Computed values

Crystal  Symmetry  Theory  Remark  Result
Be2TeO  Cmmm, no. 65  PBEsol  doubtful: the cell and its end members may not have kept one structure  energy relative to the composition-weighted average of BeO and BeTe in their P42/mnm forms 391.4 meV per atom
TaHfW4Mo2  P-4m2  PET-MAD-S 1.6 (machine-learned potential)  without LO-TO splitting  maximum zone-center phonon frequency (no LO-TO splitting) 222 cm^-1